First-principles data

| crystal | space group | case | theory | remark | result |
|---|---|---|---|---|---|
| interstitial fluorine in amorphous indium zinc oxide (In:Zn = 1:1) | - | site average | HISS | a learned potential made the glass; not checked against measurements; a lower hop is often missed; one hop doesn't show how mobile it is | lowest single-hop barrier (charge -1, F moves to another place) 1.00 eV |
| diamond cubic Si | #227 | tin-gold pair (Sn<sub>Si</sub>–Au<sub>Si</sub>), N↑ − N↓ equivalent to 2 μB at q = +1 and 1 μB at q = 0 | DFT (r2SCAN) | the spin is unsure; a lower electronic state was found; from an extrapolated curve; such barriers missed their lab check, and real ones can be far lower | classical capture barrier from the configuration-coordinate curves (hole capture at charge 0) 0.01 eV |